Calculated properties

reaction IrCp(CO)2* → IrCp(CO)* + CO* on Ir(111) precovered with 5.0 O per nm², lateral cell area: 1.61 nm² / harmonic transition-state theory on optB88-vdW//rev-vdW-DF2 (remark: the same calculation in rev-vdW-DF2 missed its lab check on clean surfaces' barriers; may be too fast, as any rise to the separated fragments isn't counted) / base-10 logarithm of the reaction probability per incident gas molecule at 300 °C, if not blocked by the layer: 0.0
the reaction Ru(C2H5)Cp(CO)2* → Ru(C2H4)Cp(CO)2* + H* on Ru(10-15) precovered with 8.9 CO per nm², 1.69 nm² cell / harmonic transition-state theory on rev-vdW-DF2 (remark: this method missed its lab check on clean surfaces' barriers; any barrier to entering the layer is left out; may be too fast, as any rise to the separated fragments isn't counted) / base-10 logarithm of the reaction probability per incident gas molecule at 300 °C, if not blocked by the layer: 0.0
reaction O2* → 2 O* on Rh(211) precovered with 1.7 hfac per nm², 1.78 nm² cell, hfac: hexafluoroacetylacetonate / harmonic transition-state theory on optB88-vdW//rev-vdW-DF2 (remark: the same calculation in rev-vdW-DF2 missed its lab check on clean surfaces' barriers; the layer has a lower arrangement that the search missed; the search may have missed a lower arrangement of the layer; any barrier to entering the layer is left out) / base-10 logarithm of the reaction probability per incident gas molecule at 300 °C, if not blocked by the layer: 0.0
HCOOH* dissociation to CHOH* + O* on C6H6/Mo(321) with 1.2 C6H6 species/nm², lateral cell area: 1.67 nm² / harmonic transition-state theory on RPBE//rev-vdW-DF2 (remark: any barrier to entering the layer is left out) / base-10 logarithm of the reaction probability per incident gas molecule at 300 °C, if not blocked by the layer: -3.7